{"formula": "monoclinic Ti₅Te₈", "sg": "C2/m, monoclinic", "xc": "r2SCAN meta-GGA", "average distance from the Ti site to its first coordination shell [Å]": 2.818}